| crystal | space group | system | method | remark | result |
|---|---|---|---|---|---|
| Fe3Al(100) surface | I4/mmm | 6.0 Å slab | HSE06 | doubtful: the run may have ended in a false, metastable or unconverged electronic or spin state | vacuum work function 4.52 eV |
| RuCo2Al | Fm-3m | - | PET-OMat-S (machine-learned potential) | - | lowest q = 0 optical phonon frequency ν_opt (minus sign if imaginary) 194.4 1/cm |
| MoSi2-type Ti2Pd | I4/mmm | Lu substituting for Ti, 1 in 18 | PBEsol+DMFT | - | maximum PM-phase persistent d-shell moment 0.116 Bohr magnetons; maximum short-time (τ = 0) d-shell moment 1.672 Bohr magnetons |
| TlAsP2Se6 | P21 | - | r2SCAN | - | heat of formation -0.21 eV/atom |
| Th2Al2C3(010) surface | Pnnm | 5.8 Å slab | r²SCAN+SOC | - | electron affinity 3.06 eV |
| SrLa2Ag | P4mm | Na incorporated on the Sr sublattice, on 1 of 8 sublattice sites | HSE06 | - | ΔE_sub 0.38 eV |
| ZrTaC2(100) surface | P4/nmm | 4.8 Å slab | r2SCAN | - | DOS near E_F (about ±0.2 eV) 0.402 states/eV per atom |
| H6AlO4I | C2/c | Ga incorporated on the Al sublattice, on 1 of 4 sublattice sites | HSE06 | - | computed largest spacing between adjacent energy levels near the Fermi level 5.347 eV; computed energy gap between occupied and unoccupied states 5.347 eV |
| Zr5C3Sn2 | P-1 | neutral Zr vacancy (site 3 of 3), 30-atom cell, from the pure elements | PBEsol | - | ΔE_f 5.36 eV |
| Ti2V11 | R-3m | neutral vanadium vacancy (6-fold site), 52-atom simulation cell | r2SCAN | - | DOS near E_F (about ±0.4 eV) 1.272 states/eV per atom |
| Mg5In6Ga | Immm | - | r2SCAN | - | computed electronic band gap 0.00 eV |
| IrRh2Pt | P4/mmm | Au incorporated on the Rh sublattice, on 1 of 16 sublattice sites | PBEsol | - | DOS near E_F (about ±0.4 eV) 1.221 states/eV per atom |
| MnAu2Sn6 | Immm | - | optB88-vdW | - | net magnetization 0.29 μB/atom |
| CoPd | - | (10-10) surface slab, approximately 9 Å thick, {211} in cubic notation, with copper replacing the outermost palladium | r2SCAN | - | DOS near E_F (about ±0.2 eV) 0.945 states/eV per atom; spin polarization P close to the Fermi level -60.40 %; highest spin moment of any atom 2.087 Bohr magnetons |
| SrRh2As2 | P21/c | - | MACE-MPA-0 (machine-learned potential) | - | Hill shear modulus 21.72 GPa; aggregate Young's modulus Y (VRH) 58.15 GPa; ν (Hill average) 0.339; longitudinal wave speed c_L in a polycrystal 3.533 km/s; aggregate shear-wave velocity V_S 1.745 km/s; Θ_D (elastic) 212.6 K |
| Pb3Sn2HgSe6 | P-1 | Au substituting for Pb (site 2 of 2), 1 in 9 | PET-OMAD-S (machine-learned potential) | - | ΔE_sub 1.43 eV |